[optB88-vdW] PtSnSe (Pca21) (remark: doubtful: it includes the strain energy of another functional's geometry): E_form = -0.5 eV atom⁻¹
[PET-OMat-S (machine-learned potential)] Na2LaYTe2S2 (P2/m): E_form = -1.5 eV atom⁻¹
[optB88-vdW] HfZr2NbN4 (R-3m) (remark: doubtful: it includes the strain energy of another functional's geometry): E_form = -1.8 eV atom⁻¹
[DFT-r2SCAN] Cu3SbTe4 (I-42m): E_form = -0.1 eV atom⁻¹
[MACE-MPA-0 (machine-learned potential)] NiPd2Si4 (C2/m): E_form = -0.3 eV atom⁻¹
[DFT-PBEsol] HfNb2Pd15Si3 (Cmmm): E_form = -0.6 eV atom⁻¹
[r2SCAN+D3(BJ)] Pt3TeS4Se (R3), sheet, 1 layer: E_form = -0.4 eV atom⁻¹
[DFT-HSE06] Co3CuAl4 (P4/mmm) (remark: doubtful: it includes the strain energy of another functional's geometry): E_form = -0.4 eV atom⁻¹
[TM] SnPt2S2Se4 (C2/m), free-standing 2D crystal, layer count 1 (remark: doubtful: it includes the strain energy of another functional's geometry): E_form = -0.4 eV atom⁻¹
[DFT-r2SCAN] Ta2WB6 (R-3m): E_form = -0.5 eV atom⁻¹
[PET-OMat-S (machine-learned potential)] Co7Cu (R-3m): E_form = 0.0 eV atom⁻¹
[SevenNet-0+D3(BJ) (machine-learned potential)] SrMgP2O7 (C2): E_form = -2.7 eV atom⁻¹
[PET-OMat-S (machine-learned potential)] Ti2Sn (Pnma): E_form = -0.3 eV atom⁻¹
[DFT (LDA)] Ag2CdGeS4 (Pmn21): E_form = -0.4 eV atom⁻¹
[DFT-HSE06] Mg4Zr3TiO12 (P-1): E_form = -3.1 eV atom⁻¹
[SevenNet-l3i5 (machine-learned potential)] Bi2SSe2 (Pnma): E_form = -0.4 eV atom⁻¹
[DFT (LDA)] Nb2Co3Sn (P63/mmc) (remark: doubtful: it includes the strain energy of another functional's geometry): E_form = -0.1 eV atom⁻¹
[SevenNet-0 (machine-learned potential)] MgSc2Hf (P4/mmm): E_form = 0.0 eV atom⁻¹
[rVV10] BiNO4 (Aem2): E_form = -0.8 eV atom⁻¹
[optB86b-vdW] Mo3Se2S2Te2 (Cm) (remark: doubtful: it includes the strain energy of another functional's geometry): E_form = -0.6 eV atom⁻¹
[vdW-DF2] Cu2HgSiTeS3 (Cm): E_form = -0.3 eV atom⁻¹
[DFT-HSE06] ScTiCo4Ga6 (Amm2): E_form = -0.2 eV atom⁻¹
[DFT-r2SCAN] Zr4ZnSb (P4/mcc): E_form = -0.4 eV atom⁻¹
[BLYP] Sr8RuIrO12 (R-3) (remark: doubtful: it includes the strain energy of another functional's geometry): E_form = -2.4 eV atom⁻¹